First-principles data

With r²SCAN, we obtain for a Zn atom (neighbours O at 1.83, 1.84 and 2.04 Å; nearest metal In at 2.90 Å; 2.4 Å from the defect) at an O vacancy (charge +2; the missing O was bonded to 1 Ga and 2 Zn; nearest metals Zn at 2.4 Å, Zn at 2.5 Å, Ga at 2.7 Å, In at 2.9 Å and Ga at 3.4 Å) in amorphous phase of In-Ga-Zn-O with 5:1:3 cation stoichiometry (remark: not checked against measurements; a learned potential made the glass; without the cell's charged background, about 0.2 eV higher per unit of positive charge; with the core hole its sign may differ) an initial-state Zn 1s binding-energy shift (relative to its element's mean in the defect-free film) of 1.25 eV and an initial-state Zn 1s binding-energy shift (relative to the same atom without the defect) of 1.01 eV.
Calculations on a Zn atom (bonded to 4 O; 3.71 Å from the defect) at interstitial H (charge -1; as a hydroxyl; nearest metals Zn at 2.3 Å, Zn at 2.5 Å, In at 2.7 Å, In at 2.9 Å and In at 2.9 Å) in amorphous indium-zinc oxide (2:1 In:Zn) with r²SCAN (remark: not checked against measurements; a learned potential made the glass; it may ionize in a larger cell; metals trap two of the electrons, and in HSE06 such forms are almost never as stable as charge +1; includes a lasting rearrangement of the glass; without the cell's charged background, about 0.2 eV higher per unit of positive charge; with the core hole its sign may differ) yield an initial-state Zn 1s binding-energy shift (relative to its element's mean in the defect-free film) of 0.14 eV and an initial-state Zn 1s binding-energy shift (relative to the same atom without the defect) of 0.04 eV.